Simulation summary

- ferroelectric orthorhombic HfO$_{2}$, Y–F complex (Y$_\text{Hf}$–F$_\text{O}$), charge -1, spin 1/2, on the O site with 3 Hf at a mean 2.10 Å, about C1 symmetry, nucleus: Hf with 7 O at 2.06 to 2.22 Å, 3.38 Å from the atom with the most spin: PBEsol on HSE06 geometries (remark: hardly checked against measurements for such a metal; this charge is never the stable one; the electron may be partly the host's own; the orbital term is left out, and may be large; the isotropic part lacks core polarization) Hf-177 isotropic HFCC 29.0 MHz, axial part (A∥ − A$_{iso}$)/2 of the ¹⁷⁷Hf hyperfine tensor -1.12 MHz